Calculated properties

Compound  Case  Theory  Remark  Result
isolated C⁰–Cs⁰ atom pair  lowest electronic state found, relative to the separate atoms  scalar-relativistic r²SCAN  not checked against measurements  interaction energy (0.45 Å apart) 945.2 eV; interaction energy (0.5 Å apart) 705.9 eV; interaction energy (0.6 Å apart) 407.6 eV; interaction energy (0.7 Å apart) 249.4 eV; interaction energy (0.8 Å apart) 160.6 eV; interaction energy (0.9 Å apart) 106.1 eV
isolated Na⁰–Sn⁰ atom pair  lowest electronic state found, relative to the separate atoms  scalar-relativistic CCSD(T)  not checked against measurements  interaction energy (0.6 Å apart) 608.7 eV; interaction energy (0.7 Å apart) 373.1 eV; interaction energy (0.8 Å apart) 241.0 eV; interaction energy (0.9 Å apart) 155.0 eV; interaction energy (1 Å apart) 97.71 eV; interaction energy (1.1 Å apart) 62.13 eV
an isolated pair of neutral Be atoms  lowest electronic state found, relative to the separate atoms  scalar-relativistic LDA  not checked against measurements  interaction energy (2 Å apart) -0.271 eV; interaction energy (2.2 Å apart) -0.505 eV
isolated Xe⁰–Hf⁰ atom pair  lowest electronic state found, relative to the separate atoms  scalar-relativistic r²SCAN  not checked against measurements  interaction energy (0.4 Å apart) 8379.6 eV; interaction energy (0.45 Å apart) 5775.1 eV; interaction energy (0.5 Å apart) 4114.7 eV; interaction energy (0.6 Å apart) 2245.0 eV; interaction energy (0.7 Å apart) 1282.0 eV; interaction energy (0.8 Å apart) 760.6 eV
isolated Ti⁰–Ni⁰ atom pair  lowest electronic state found, relative to the separate atoms  scalar-relativistic ωB97M-V  not checked against measurements  interaction energy (1.1 Å apart) 35.80 eV; interaction energy (1.2 Å apart) 20.41 eV; interaction energy (1.3 Å apart) 11.27 eV; interaction energy (1.4 Å apart) 5.965 eV; interaction energy (1.5 Å apart) 2.943 eV; interaction energy (1.6 Å apart) 1.227 eV
an isolated pair of neutral Na and Hg atoms  lowest electronic state found, relative to the separate atoms  scalar-relativistic PBE0  not checked against measurements  interaction energy (0.25 Å apart) 8391.7 eV; interaction energy (0.3 Å apart) 5383.7 eV; interaction energy (0.35 Å apart) 3630.6 eV; interaction energy (0.4 Å apart) 2544.4 eV; interaction energy (0.45 Å apart) 1826.7 eV; interaction energy (0.5 Å apart) 1332.5 eV
isolated Ga⁰–Ag⁰ atom pair  lowest electronic state found, relative to the separate atoms  scalar-relativistic ωB97M-V  not checked against measurements  interaction energy (2.2 Å apart) -1.311 eV
isolated Mg⁰–In⁰ atom pair  lowest electronic state found, relative to the separate atoms  scalar-relativistic LDA  not checked against measurements  interaction energy (1.1 Å apart) 64.89 eV; interaction energy (1.2 Å apart) 42.55 eV; interaction energy (1.3 Å apart) 28.65 eV; interaction energy (1.4 Å apart) 19.75 eV; interaction energy (1.5 Å apart) 13.85 eV; interaction energy (1.6 Å apart) 9.826 eV
an isolated pair of neutral Mg and Pb atoms  lowest electronic state found, relative to the separate atoms  scalar-relativistic r²SCAN  not checked against measurements; lacks spin-orbit coupling, which matters here  interaction energy (1 Å apart) 130.0 eV; interaction energy (1.1 Å apart) 84.24 eV; interaction energy (1.2 Å apart) 55.75 eV; interaction energy (1.3 Å apart) 37.57 eV; interaction energy (1.4 Å apart) 25.67 eV; interaction energy (1.5 Å apart) 17.68 eV
an isolated pair of neutral Br and Os atoms  lowest electronic state found, relative to the separate atoms  scalar-relativistic r²SCAN  not checked against measurements  interaction energy (0.35 Å apart) 9071.4 eV; interaction energy (0.4 Å apart) 6218.6 eV; interaction energy (0.45 Å apart) 4388.7 eV; interaction energy (0.5 Å apart) 3134.5 eV; interaction energy (0.6 Å apart) 1639.4 eV; interaction energy (0.7 Å apart) 922.0 eV
an isolated pair of neutral Ni and Ag atoms  lowest electronic state found, relative to the separate atoms  scalar-relativistic r²SCAN  not checked against measurements  interaction energy (1.3 Å apart) 34.08 eV; interaction energy (1.4 Å apart) 21.05 eV; interaction energy (1.5 Å apart) 12.65 eV; interaction energy (1.6 Å apart) 7.245 eV; interaction energy (1.8 Å apart) 1.556 eV; interaction energy (2 Å apart) -0.746 eV
isolated Cs⁰–Lu⁰ atom pair  lowest electronic state found, relative to the separate atoms  scalar-relativistic MP2  not checked against measurements  interaction energy (0.4 Å apart) 8385.1 eV; interaction energy (0.7 Å apart) 1273.8 eV; interaction energy (0.8 Å apart) 753.0 eV; interaction energy (0.9 Å apart) 468.2 eV; interaction energy (1 Å apart) 303.0 eV; interaction energy (1.1 Å apart) 200.3 eV